Simulation summary

compound & space group & case & functional & remark & surface energy [J/m²] \\
\hline
B2 MnNi (110) surface & No. 221 & 10.1 Å thin film & vdW-DF2 & doubtful: it includes the strain energy of another functional's geometry & 1.52 \\